DFT results

Mo(110), with half a layer of O in threefold hollows (2×1), surface Mo atom (bonded to 2 O and 10 Mo, and to C of the adsorbate; 1.1 Å below the adsorbate-free surface's top heavy atom) beside intact adsorbed CF2, coverage 0.89 per nm² | r2SCAN+rVV10 | shortest Mo-O bond distance: 2.07 Å | max. Mo-O bond distance: 2.08 Å | min. Mo-Mo bond distance: 2.66 Å | length of the longest molybdenum–molybdenum bond: 3.18 Å | Mo–C(ads) bond length: 2.15 Å